{"compound": "RuCo", "space_group": "R-3m, #166", "method": "GGA-PBEsol", "remark": "not the ground state", "volume [Å³/atom]": 11.9}
{"compound": "Li3SbAs2Cl2", "space_group": "Fmm2, #42", "system": "at 3 gigapascals", "method": "GGA-PBEsol", "lattice constant a [Å]": 7.930, "lattice constant b [Å]": 10.83, "lattice constant c [Å]": 6.852, "density [g/cm³]": 4.100, "mean distance to the nearest neighbour [Å]": 2.591, "mean distance from the Li site to its first shell of neighbours [Å]": 2.713}
{"compound": "AgBiPCl", "system": "two-dimensional crystal", "method": "r²SCAN", "remark": "doubtful", "electron affinity [eV]": 3.46}
{"compound": "WCu", "space_group": "R-3m, #166", "system": "-1.5% (0001) biaxial strain", "method": "SevenNet-0 (machine-learned potential)", "energy relative to the unstrained cell [meV/atom]": 23.98, "mean in-plane stress, positive in tension [GPa]": -18.52}